* α-cristobalite SiO2(101) slab bearing 4.9 single silanols (≡Si-OH) per square nanometer of surface, band of the bend of OH bonded to Hf and Si (one mode per cell) at the reacting site after the step O-HfCl3* + tBuOH → O-HfCl2(OtBu)* + HCl (earlier: HfCl4 binds at O-H and loses Cl as HCl), simulation cell of 1.6 nm²: r2SCAN+rVV10 (remark: not checked against measurements; the product may have lower forms) infrared intensity (per cell, field normal to the surface) 280 km/mol